{"formula": "NiAl(110) slab, initially bare, with H surface coverage of 13.0 atoms per square nanometre", "case": "removal of one surface atom as Ni(g), A = 0.92 nm² per surface cell", "xc": "r2SCAN+rVV10", "remark": "not checked against measurements; an upper bound", "removal energy at the easiest site found, with any ligands taken from the surface [eV]": 5.57}
{"formula": "pristine W(110)", "case": "Mo(CO)6 adsorbed on a full inhibitor layer of 3-hexyne (bound by hexyne → C6H9* + ½ H2; 3.4 per nm²), less one molecule per cell,, slab cell with a surface area of 1.48 nm²", "xc": "transition-state theory on r2SCAN+rVV10", "remark": "not checked against measurements; the adsorbed molecule has taken so much charge that it has all but reacted; with estimated vibrations", "Arrhenius desorption activation energy of the intact molecule at 250 °C [eV]": 4.06, "log10 of the prefactor of molecular desorption in s⁻¹ at 250 °C": 19.5, "log10 of the rate coefficient for molecular desorption in s⁻¹ at 150 °C": -28.9, "log10 of the rate coefficient for molecular desorption in s⁻¹ at 250 °C": -19.6, "log10 of the rate coefficient for molecular desorption in s⁻¹ at 350 °C": -13.3}
{"formula": "InGaZnO4 (R3m) with F on 6.25% of the O sites (3.1×10²¹ cm⁻³)", "case": "crystal with Ga and Zn in separate layers, periodic array of neutral dopants, site beside 1 Ga and 3 Zn, at the undoped r2SCAN lattice, site symmetry 3m, no spin-orbit coupling", "xc": "HSE06 on r2SCAN geometries", "remark": "this method missed its lab check; another form is close in energy, and other methods may prefer it", "rigid-band blue shift of the absorption edge of the undoped host at the same electron density [eV]": 2.012, "optical mass m_opt of the unperturbed host bands filled to the same electron concentration [m₀]": 0.637, "bare plasma energy for the same number of electrons in the rigid bands of the undoped host [eV]": 2.58}
{"formula": "reaction VO2(OH)⁺(g) → VO2⁺(g) + OH(g)", "xc": "ωB97M-V//ωB97X-D3(BJ)", "remark": "not checked against measurements; the double hybrid and the other functionals disagree", "ΔE_diss(0 K) [eV]": 2.56}
{"formula": "gas-phase dissociation SiEt3Cl → SiEt2Cl + C2H5", "xc": "ωB97M-V//ωB97X-D3(BJ)", "remark": "not checked against measurements", "D_0 [eV]": 3.86}
{"formula": "beta-Si3N4", "sg": "P63/m", "case": "C on N's site next to C on N's site, charge 0, on the N site with 3 Si at 1.73 Å, atom: Si with 3 N at 1.72 to 1.74 Å and 1 C at 1.88 Å, 1.9 Å from the defect", "xc": "PBEsol ΔSCF on r2SCAN geometries", "remark": "such values missed their lab check; the frozen core may make Si's shifts 10 to 20% too large", "binding-energy shift of the Si 2p photoemission peak from its position in the defect-free material [eV]": -0.38}
{"formula": "elementary step CH2CN* + O* → CHCN* + OH* on Ni(111)", "xc": "harmonic transition-state theory on rev-vdW-DF2", "remark": "this method missed its lab check on barriers", "lg(kf/s⁻¹) at 200 °C, site-normalised, unit coverages": -0.2, "lg(kf/s⁻¹) at 300 °C, site-normalised, unit coverages": 2.1, "lg(kf/s⁻¹) at 400 °C, site-normalised, unit coverages": 3.7, "log10 of the reverse rate constant in s⁻¹ at 300 °C, per site at unit coverages": 5.0}
{"formula": "gas-phase reaction MoO2I → MoOI + O", "xc": "a collision-limit estimate on ωB97M-V//PBE0-D3(BJ) with Lindemann falloff", "remark": "not checked against measurements", "decadic logarithm of the maximum rate coefficient in s⁻¹ at 300 °C in 100 Pa of N2": -39.3}